According to optB88-vdW//r2SCAN+rVV10, bis(acetylacetonato)dioxomolybdenum adsorbed on a full inhibitor layer of acetylacetone (enol) (bound by Hacac + NH2* → C5H7O2* + NH3; 3.4 per nm²), less one molecule per cell, on a-Si₃N₄ with 4.3 NH₂/nm² and 4.3 NH/nm² (surface cell area 1.16 nm²) (remark: not checked against measurements; crowded by its periodic images; one patch of a glass that a learned potential made; the slab has a lower form) has an adsorption energy of the intact molecule, negative when bound of -1.35 eV.
According to ωB97M-V//r2SCAN+rVV10, tricarbonyl(trimethylenemethane)ruthenium adsorbed on a full inhibitor layer of HCOOH (bound by HCOOH + OH* → CHO2* + H2O; 1.4 per nm²), less one molecule per cell, on methyl-terminated amorphous SiO₂ with residual OH (2.8 Si-CH₃ and 1.4 OH per nm²), a model of SiOCH (surface cell area 1.45 nm²) (remark: not checked against measurements; one patch of a glass that a learned potential made; the slab may have a lower form) has an adsorption energy of the intact molecule, negative when bound of -0.57 eV.
According to optB88-vdW//r2SCAN+rVV10, tricarbonyl(1,3-cyclohexadiene)ruthenium adsorbed on a-HfO₂ slab with 6.7 surface OH per nm² (surface cell area 1.19 nm²) (remark: not checked against measurements; one patch of a glass that a learned potential made) has an adsorption energy of the intact molecule, negative when bound of -1.14 eV.
According to rev-vdW-DF2//r2SCAN+rVV10, trimethoxy(propyl)silane adsorbed on hydroxylated monoclinic ZrO₂(-111) with 4.5 bridging OH nm⁻² (surface cell area 1.33 nm²) (remark: not checked against measurements; includes a rearrangement of the surface) has an adsorption energy of the intact molecule, negative when bound of -1.83 eV.
According to rev-vdW-DF2//r2SCAN+rVV10, AlCl3 adsorbed on a full inhibitor layer of (dimethylamino)trimethylsilane (bound by SiMe3(NMe2) → SiC5H14N* + ½ H2; 1.9 per nm²), less one molecule per cell, on bare Ru(0001) (1.57 nm² cell) (remark: not checked against measurements) has an adsorption energy of the intact molecule, negative when bound of -2.60 eV.
At the r2SCAN+rVV10 level, HfCl4 adsorbed on a full inhibitor layer of diethyl disulfide (bound by Et2S2 → 2 C2H5S*; 2.7 per nm²) on clean W(110) (surface cell area 1.48 nm²) (remark: not checked against measurements) shows an adsorption energy of the intact molecule, negative when bound of -0.45 eV.
At the r2SCAN+rVV10 level, SnCl4 adsorbed on bare Si(100) in the p(2×2) buckled-dimer reconstruction (surface cell area 1.18 nm²) (remark: a lower, reacted state exists) shows an adsorption energy of the intact molecule, negative when bound of -0.48 eV.
According to r2SCAN+rVV10, bis(ethylcyclopentadienyl)ruthenium adsorbed on a full inhibitor layer of butylamine (bound by BuNH2 → C4H10N* + ½ H2; 6.1 per nm²) on clean Cu(111) (surface cell area 1.48 nm²) (remark: not checked against measurements) has an adsorption energy of the intact molecule, negative when bound of -0.41 eV.
According to rev-vdW-DF2//r2SCAN+rVV10, MoCl5 adsorbed on a full inhibitor layer of phenol (bound by phenol → C6H5O* + ½ H2; 2.6 per nm²) on bare Mo(110) (1.54 nm² cell) (remark: not checked against measurements; the adsorbed precursor is ionized, so this holds only at about one per cell) has an adsorption energy of the intact molecule, negative when bound of -1.24 eV.
At the rev-vdW-DF2//r2SCAN+rVV10 level, W(CO)6 adsorbed on a full inhibitor layer of (dimethylamino)trimethylsilane (bound by SiMe3(NMe2) + H* → SiC3H9* + C2H7N; 2.7 per nm²), less one molecule per cell, on a-Al₂O₃ slab with 7.2 surface OH per nm² (surface cell area 1.11 nm²) (remark: not checked against measurements; one patch of a glass that a learned potential made; the slab has a lower form) shows an adsorption energy of the intact molecule, negative when bound of -0.50 eV.
At the rev-vdW-DF2//r2SCAN+rVV10 level, H2O adsorbed on a full inhibitor layer of aniline (bound by aniline + OH* → C6H6N* + H2O; 4.2 per nm²) on model native oxide of Cu: Cu₂O(100), bridging OH coverage 5.6 per nm² (surface cell area 1.43 nm²) (remark: r2SCAN+rVV10 missed its lab check on layers' densities and losses) shows an adsorption energy of the intact molecule, negative when bound of -0.39 eV.
At the rev-vdW-DF2//r2SCAN+rVV10 level, (dimethylamino)trimethylsilane adsorbed on clean Co(0001) (surface cell area 0.84 nm²) (remark: this method missed its lab check on desorption) shows an adsorption energy of the intact molecule, negative when bound of -0.84 eV.
At the rev-vdW-DF2//r2SCAN+rVV10 level, MoO2Cl2 adsorbed on a full inhibitor layer of butanethiol (bound by BuSH + OH* → C4H9S* + H2O; 5.2 per nm²), less one molecule per cell, on a-InGaZnO₄ slab with 6.9 surface OH per nm² (surface cell area 1.16 nm²) (remark: not checked against measurements; one patch of a glass that a learned potential made; the slab has a lower form) shows an adsorption energy of the intact molecule, negative when bound of -0.42 eV.
According to optB88-vdW//r2SCAN+rVV10, HfCl4 adsorbed on H-terminated Si₀.₅Ge₀.₅(100)-(2×1) (one H per dimer atom) (surface cell area 1.22 nm²) (remark: not checked against measurements; one random arrangement of the alloy) has an adsorption energy of the intact molecule, negative when bound of -0.60 eV.
According to optB88-vdW//r2SCAN+rVV10, MoCl5 adsorbed on a full inhibitor layer of (dimethylamino)trimethylsilane (bound by SiMe3(NMe2) + H* → SiC3H9* + C2H7N; 2.7 per nm²) on OH-terminated a-WO₃ (4.1 OH/nm²) as a model for tungsten native oxide (surface cell area 1.46 nm²) (remark: not checked against measurements; one patch of a glass that a learned potential made) has an adsorption energy of the intact molecule, negative when bound of -0.64 eV.
At the rev-vdW-DF2//r2SCAN+rVV10 level, MoO2Cl2 adsorbed on a full inhibitor layer of pivalic acid (bound by tBuCOOH → C5H9O2* + ½ H2; 3.9 per nm²), less one molecule per cell, on clean TiN(100) (surface cell area 1.78 nm²) (remark: not checked against measurements; it binds more strongly between the inhibitors; the adsorbed precursor is ionized, so this holds only at about one per cell) shows an adsorption energy of the intact molecule, negative when bound of -0.60 eV.